According to DD-RSH-CAM, a substitutional Mn impurity at the Si site in ZrSiO4 (space group #141) (remark: this method missed its lab check on levels) has an E_ZPL (hole capture, initial charge -2) of 4.70 eV, an E_rel (h⁺ capture at q = -2) of 1.52 eV, an average vibrational quantum for hole capture by a center of charge -2 of 87 meV, a HR factor S, lower limit (h⁺ capture, charge state -2) of 17.4, a classical hole capture barrier (q = -2) of 1.66 eV and a photoluminescence peak energy for radiative recombination of a valence-band hole with the defect in charge state -2 of 3.18 eV.
According to collision theory for hard spheres 5 Å across, Al(CH3CH(CH3)O)(CH3)2 + HBr → Al(CH3)2Br + CH3CH(CH3)OH (gas phase) (remark: not checked against measurements; no saddle was found, and the real rate may be far lower) has a log10 k∞ at 100 °C (upper limit, k∞ in cm³ molecule⁻¹ s⁻¹) of -9.5, a log10 k∞ at 200 °C (upper limit, k∞ in cm³ molecule⁻¹ s⁻¹) of -9.4, a log10 k∞ at 300 °C (upper limit, k∞ in cm³ molecule⁻¹ s⁻¹) of -9.4 and a log10 k∞ at 400 °C (upper limit, k∞ in cm³ molecule⁻¹ s⁻¹) of -9.4.